Computed values

## initially bare NiAl(110), after adsorbing 1.1 F per nm², 0.92 nm² cell
RPBE//r2SCAN+rVV10 results
remark: r2SCAN+rVV10 missed its lab check on level shifts
work function Φ: 5.09 eV
work function change relative to the unmodified surface: 0.47 eV

## Rh (space group Fm-3m), free-standing 1.76 nm thick (111) film, 8 atomic layers, with 8 N atoms/nm² adsorbed in an ordered layer on the top face
RPBE on rescaled r2SCAN geometries results
remark: this method missed its lab check on elements' work functions
electron work function W, mean of the top and bottom sides: 5.41 eV

## Zr adatom on a free-standing 1H-NbS₂ monolayer containing a single top-layer S vacancy, at the site where it settles coming from above, 47 atoms per repeat unit of the sheet
rev-vdW-DF2 results
work function of the face carrying the atom: 5.41 eV

## Ti grown pseudomorphically on Pt(100), 2-ML overlayer
r2SCAN+rVV10 results
Φ: 4.21 eV
shortest bond from the contact layer to a substrate Pt atom: 2.73 angstrom
abs(m_s) per atom in the topmost layer, Hirshfeld partitioning: 0.92 μB
top-layer d-band center, ε_d − E_F: 1.38 eV

## an adlayer of CHC on Hf/N-terminated HfN(100), 1.03 nm² cell
rev-vdW-DF2 results
remark: the surface itself rearranges; at best metastable in rev-vdW-DF2; the program warned about an electronic state
WF at 11.7 per nm²: 3.77 eV
average net Bader charge on each adsorbate at 11.7 nm^-2: -0.64 e

## NO adlayer on the Mo/N-terminated β-Mo₂N(001) surface, simulation cell of 1.08 nm² in the surface plane
rev-vdW-DF2 results
remark: the surface itself rearranges
WF at 13.9 per nm²: 6.42 eV
average net Bader charge on each adsorbate at 13.9 nm^-2: -0.62 e
WF at 14.8 per nm²: 6.21 eV
average net Bader charge on each adsorbate at 14.8 nm^-2: -0.60 e
WF at 16.7 per nm²: 6.13 eV
average net Bader charge on each adsorbate at 16.7 nm^-2: -0.59 e

## cubic Cu (space group Fm3̄m, No. 225), unsupported 1.79-nm-thick nanosheet with (100) faces, made, 10-layer slab
PBEsol on rescaled r2SCAN geometries results
remark: this method missed its lab check on elements' work functions
work function Φ: 4.64 eV

## cubic intermetallic RuAl (space group Pm3̄m, No. 221), unsupported 2.95-nm-thick nanosheet with (110) faces, made, 14 atomic planes, ordered array of 7.9 F adatoms per nm² on the upper surface
DFT (r2SCAN) results
remark: this method missed its lab check on elements' work functions; magnetic here, unlike the bulk, perhaps spuriously
electron work function W, mean of the top and bottom sides: 4.90 eV

## HCOO* on Ir(211), simulation cell of 1.09 nm² in the surface plane
rev-vdW-DF2 results
remark: lies above a mixture of thinner and denser layers in rev-vdW-DF2
WF at 6.4 per nm²: 3.85 eV
average net Bader charge on each adsorbate at 6.4 nm^-2: -0.51 e

## an adlayer of atomic Cl on Si/Ti-terminated Ti5Si3(0001), 1.44 nm² cell
rev-vdW-DF2 results
remark: the surface itself rearranges; the program warned about an electronic state
WF at 9.7 per nm²: 5.70 eV
average net Bader charge on each adsorbate at 9.7 nm^-2: -0.61 e

## lead film strained to the in-plane lattice constant of monolayer WSe₂, 2-ML overlayer
r2SCAN+rVV10 results
Φ: 3.60 eV
shortest bond from the contact layer to a substrate Se atom: 3.80 angstrom
QTAIM (Bader) charge per atom of the first layer: 0.06 e
abs(m_s) per atom in the topmost layer, Hirshfeld partitioning: 0.00 μB

## pseudomorphic Pd on Rh(110), 3 monolayers
r2SCAN+rVV10 results
remark: the slab's magnetism may be an artefact
Φ: 4.87 eV
shortest bond from the contact layer to a substrate Rh atom: 2.71 angstrom
QTAIM (Bader) charge per atom of the first layer: -0.03 e
abs(m_s) per atom in the topmost layer, Hirshfeld partitioning: 0.18 μB
top-layer d-band center, ε_d − E_F: -1.76 eV

## cubic Mo (space group Im3̄m, No. 229), unsupported 1.1-nm-thick nanosheet with (100) faces, made, 7 atomic planes, ordered array of 10.1 Cl adatoms per nm² on the upper surface
PBEsol on rescaled r2SCAN geometries results
remark: this method missed its lab check on elements' work functions
electron work function W, mean of the top and bottom sides: 4.43 eV

## hexagonal MoP (molybdenum phosphide) (space group P6̄m2, No. 187), unsupported 0.8-nm-thick nanosheet with (0001) faces, made, 5-atomic-layer slab with two P-terminated surfaces
DFT (r2SCAN) results
remark: this method missed its lab check on elements' work functions
work function Φ: 5.65 eV

## tetragonal MoSi₂ (molybdenum silicide) (space group I4/mmm, No. 139), isolated [001] nanowire with a diameter of 0.63 nm, made, modeled as a periodic Mo₆Si₁₂ cell of 18 atoms
PBEsol on rescaled r2SCAN geometries results
remark: this method missed its lab check on elements' work functions
work function Φ: 4.47 eV

## layer of adsorbed SiF on Si-terminated ZrSi₂(021) (lattice parameters c < a < b), simulation cell of 0.92 nm² in the surface plane
rev-vdW-DF2 results
WF at 1.1 per nm²: 5.12 eV
average net Bader charge on each adsorbate at 1.1 nm^-2: -0.27 e
WF at 4.4 per nm²: 5.73 eV
average net Bader charge on each adsorbate at 4.4 nm^-2: -0.19 e
WF at 6.6 per nm²: 6.00 eV
average net Bader charge on each adsorbate at 6.6 nm^-2: -0.22 e

## CN adsorbed on Si-terminated tetragonal WSi₂(112), simulation cell of 1.24 nm² in the surface plane
rev-vdW-DF2 results
remark: the surface itself rearranges; may be far too high, as forms that rebuild the surface were set aside
WF at 11.3 per nm²: 7.73 eV
average net Bader charge on each adsorbate at 11.3 nm^-2: -1.42 e
WF at 12.9 per nm²: 8.12 eV
average net Bader charge on each adsorbate at 12.9 nm^-2: -1.28 e

## Ti grown pseudomorphically on Fe(100), 2-ML overlayer
r2SCAN+rVV10 results
Φ: 4.17 eV
shortest bond from the contact layer to a substrate Fe atom: 2.64 angstrom
QTAIM (Bader) charge per atom of the first layer: 0.76 e
abs(m_s) per atom in the topmost layer, Hirshfeld partitioning: 1.01 μB
top-layer d-band center, ε_d − E_F: 1.29 eV

## an adlayer of tmeda on Co/Si-terminated CoSi(100), 1.17 nm² cell, tmeda: tetramethylethylenediamine
rev-vdW-DF2 results
WF at 0.9 per nm²: 3.33 eV
average net Bader charge on each adsorbate at 0.9 nm^-2: 0.11 e
WF at 1.7 per nm²: 2.46 eV
average net Bader charge on each adsorbate at 1.7 nm^-2: 0.00 e
WF at 2.6 per nm²: 2.77 eV
average net Bader charge on each adsorbate at 2.6 nm^-2: 0.02 e

## adsorption layer of C₆H₆ on the (210) facet of TiSi (silicon termination, cell edges b < c < a), simulation cell of 1.95 nm² in the surface plane
rev-vdW-DF2 results
WF at 2.1 per nm²: 3.81 eV
average net Bader charge on each adsorbate at 2.1 nm^-2: -0.06 e
WF at 2.6 per nm²: 3.71 eV
average net Bader charge on each adsorbate at 2.6 nm^-2: -0.06 e
WF at 3.1 per nm²: 3.62 eV
average net Bader charge on each adsorbate at 3.1 nm^-2: -0.06 e

## cubic Al (space group Fm3̄m, No. 225), isolated [111] nanowire with a diameter of 0.75 nm, made, 19 atoms per unit cell
RPBE on rescaled r2SCAN geometries results
remark: this method missed its lab check on elements' work functions
work function Φ: 4.09 eV

## Rh grown pseudomorphically on Ni(111), 3-ML overlayer
r2SCAN+rVV10 results
Φ: 5.47 eV
shortest bond from the contact layer to a substrate Ni atom: 2.58 angstrom
QTAIM (Bader) charge per atom of the first layer: -0.08 e
abs(m_s) per atom in the topmost layer, Hirshfeld partitioning: 0.24 μB
top-layer d-band center, ε_d − E_F: -2.43 eV

## adlayer of atomic Si on Si-terminated IrSi(011) (axes b < a < c), simulation cell of 1.57 nm² in the surface plane
rev-vdW-DF2 results
remark: lies above a mixture of thinner and denser layers in rev-vdW-DF2
WF at 5.1 per nm²: 4.69 eV
average net Bader charge on each adsorbate at 5.1 nm^-2: 0.45 e

## C5H5 adsorbed on Ru(101̄5), simulation cell of 1.35 nm² in the surface plane
rev-vdW-DF2 results
WF at 0.7 per nm²: 4.39 eV
average net Bader charge on each adsorbate at 0.7 nm^-2: -0.35 e
WF at 1.5 per nm²: 4.07 eV
average net Bader charge on each adsorbate at 1.5 nm^-2: -0.34 e
WF at 2.2 per nm²: 3.90 eV
average net Bader charge on each adsorbate at 2.2 nm^-2: -0.39 e

## Au grown pseudomorphically on Ir(111), 1-ML overlayer
r2SCAN+rVV10 results
Φ: 5.46 eV
shortest bond from the contact layer to a substrate Ir atom: 2.92 angstrom
QTAIM (Bader) charge per atom of the first layer: -0.05 e
abs(m_s) per atom in the topmost layer, Hirshfeld partitioning: 0.00 μB
top-layer d-band center, ε_d − E_F: -4.02 eV

## tetragonal intermetallic CuAl₂ (space group I4/mcm, No. 140), isolated [100] nanowire with a diameter of 1.48 nm, made, modeled as a periodic Al₄₈Cu₂₄ cell of 72 atoms
PBEsol on rescaled r2SCAN geometries results
remark: this method missed its lab check on elements' work functions; partly reconstructed from the ideal cut
work function Φ: 4.29 eV

## an adlayer of atomic H on Co(0001), 0.85 nm² cell
rev-vdW-DF2 results
WF at 9.4 per nm²: 5.21 eV
average net Bader charge on each adsorbate at 9.4 nm^-2: -0.29 e
WF at 11.8 per nm²: 5.20 eV
average net Bader charge on each adsorbate at 11.8 nm^-2: -0.28 e
WF at 14.1 per nm²: 5.16 eV
average net Bader charge on each adsorbate at 14.1 nm^-2: -0.27 e

## one gallium atom on an unsupported 1T-TiS₂ monolayer with two sulfur vacancies, one on each side, at the closest possible distance, landing site, 46 atoms in the sheet supercell
r2SCAN+rVV10 results
work function of the face carrying the atom: 5.15 eV

## NH adlayer/ε-TaN(101̄1) (N-terminated), simulation cell of 1.12 nm² in the surface plane
rev-vdW-DF2 results
WF at 7.1 per nm²: 4.60 eV
average net Bader charge on each adsorbate at 7.1 nm^-2: -0.96 e
WF at 8.0 per nm²: 4.43 eV
average net Bader charge on each adsorbate at 8.0 nm^-2: -0.90 e

## Mo grown pseudomorphically on Nb(100), 3-ML overlayer
r2SCAN+rVV10 results
Φ: 3.83 eV
shortest bond from the contact layer to a substrate Nb atom: 2.78 angstrom
QTAIM (Bader) charge per atom of the first layer: -0.27 e
abs(m_s) per atom in the topmost layer, Hirshfeld partitioning: 1.05 μB
top-layer d-band center, ε_d − E_F: -0.03 eV

## initially bare TiN(100), after adsorbing 16.8 H per nm², 0.71 nm² cell
RPBE//r2SCAN+rVV10 results
remark: a rebuilt layer, which a real surface needn't reach
work function Φ: 3.37 eV
work function change relative to the unmodified surface: 0.73 eV

## cubic intermetallic PtAl (space group P2₁3, No. 198), isolated [111] nanowire with a diameter of 0.59 nm, made, modeled as a periodic Al₈Pt₈ cell of 16 atoms
DFT (r2SCAN) results
remark: this method missed its lab check on elements' work functions; partly reconstructed from the ideal cut
work function Φ: 4.43 eV